Compound	Space group	Theory	Result
orthorhombic MnFe5Co6	Immm	r2SCAN meta-GGA	magnetization 2.42 T; degree of spin polarisation at the Fermi energy 45 %
monoclinic Sr2In3Sn2	C2/m	r2SCAN meta-GGA	nearest-neighbour spacing d(Sn–Sn) 2.87 angstrom; minimum In–Sn interatomic distance 3.08 angstrom; minimum Sr–Sn interatomic distance 3.31 angstrom